DFT results

hybrid DFT (HSE06) predicts that N substituting for S in LaSO in Cmce (25% N) has a calculated energy gap between occupied and unoccupied states of 0.814 eV and a largest local magnetic moment (spin contribution) of 0.424 μ_B.

DFT (r2SCAN) gives a neutral vacancy on the Hf sublattice in orthorhombic Hf1 N1 Zr1 in Pmn2<sub>1</sub> (24-atom supercell) a mean radial displacement of the defect's first coordination shell (positive outward) of 0.055 Å and a displacement d<sub>max</sub> of the most displaced host atom of 0.131 Å.